Computed values

compound	symmetry	case	expt.	method	remark	result
alpha-titanium	P63/mmc, No. 194	(10-10)-oriented surface, film thickness 5.1 Å	bulk Ti (P63/mmc): band gap = 0 eV (a metal, no gap)	PBEsol	-	calculated band gap 0.0 eV
SiAl7	P4/mmm, No. 123	Va_Al[0] (site 1 of 3), 32-atom supercell, Si-rich conditions	-	r²SCAN	doubtful	formation energy 1.0 eV
Ti2SiGe	C2/m	(100) surface, 8.7 Å film	-	r²SCAN	-	surface energy 1.1 J/m²
titanium monosilicide	Cmmm, No. 65	(010)-oriented surface, film thickness 16.4 Å	-	PBE	-	work function 3.6 eV